Simulation summary

r2SCAN gives Sc3RhPd2 (space group P4/mmm) a shear modulus of 39.6 GPa, a modulus of elasticity in tension of 108 GPa, a negative ratio of transverse to axial strain of 0.36, a crystal density of 7.16 g/cm^3, a bulk modulus (K) of 130 GPa and an elastic anisotropy index Aᵁ of 0.31.
r²SCAN+rVV10 gives C4H6N2O3 (space group P212121) a splitting of the top two valence bands of 0.00 eV.